First-principles data

## VSnSe4, S substituting for Se (next to 2 Sn and 1 V) in a sheet, 4.17% S
PBEsol results
remark: doubtful: the cells may differ in a second way, such as a distortion that only some of them made, so their differences needn't come from the stated change
work function: 5.47 eV

## LaSnO (space group P4/nmm, #129)
PBEsol results
volume: 22.7 Å³ per atom

## Sc6Ru5Co (space group Immm), (001) surface, 13.4 Å film
vdW-DF-cx results
density of states within about 0.2 eV of the Fermi level: 0.736 states/eV per atom

## TiCoGe (space group Pnma, #62)
PBEsol results
density of states within about 0.4 eV of the Fermi level: 0.770 states/eV per atom